{"formula": "RuFe", "sg": "Pm3̄m, No. 221", "xc": "DFT (LDA)", "magnetic moment [μB per atom]": 1.41}
{"formula": "Mn₂CuCoGe₂", "sg": "P6̄m2, No. 187", "xc": "DFT-PBE", "magnetic moment [μB per atom]": 1.01}
{"formula": "W₂MoReS₈", "sg": "P6̄m2, No. 187", "case": "+4.5% shear, axes [11̄00] and [0001]", "xc": "DFT (r2SCAN)", "magnetic moment [μB per atom]": 0.07}
{"formula": "HfRu₂NbO₈", "sg": "P2/m, No. 10", "xc": "DFT-PBEsol", "remark": "doubtful", "magnetic moment [μB per atom]": 0.05}
{"formula": "TlVOF₃", "sg": "P2₁, No. 4", "xc": "DFT (r2SCAN)", "magnetic moment [μB per atom]": 0.17}
{"formula": "Ti₂Cl₃I₃", "sg": "Pm, No. 6", "xc": "PBE+D3(BJ)", "magnetic moment [μB per atom]": 0.03}
{"formula": "LiFe2Tl", "sg": "P63/mmc", "xc": "DFT-PBEsol", "magnetic moment [μB per atom]": 1.17}
{"formula": "PFeO3", "sg": "P4mm", "case": "at 5 GPa", "xc": "DFT-PBEsol", "magnetic moment [μB per atom]": 0.95}
{"formula": "spinel cobalt rhodite", "case": "at 2 GPa", "xc": "PW91", "magnetic moment [μB per atom]": 0.43}
{"formula": "CuZnFeF₆", "sg": "P4₂nm, No. 102", "xc": "PBE+U", "magnetic moment [μB per atom]": 0.56}
{"formula": "NbFeCoSi", "sg": "F4̄3m, No. 216", "case": "-3% uniaxial strain parallel to [110]", "xc": "DFT-PBE", "magnetic moment [μB per atom]": 0.49}
{"formula": "FeCoPdCu", "sg": "Pmmm, No. 47", "xc": "BLYP", "magnetic moment [μB per atom]": 1.22}